[r2SCAN+D3(BJ)] MnC2O6 (space group P21/c), spin-unpolarized: calculated bandgap energy = 0.0 eV
[DFT-PBEsol] PdPt3SiGe3 (space group Pm): calculated bandgap energy = 0.0 eV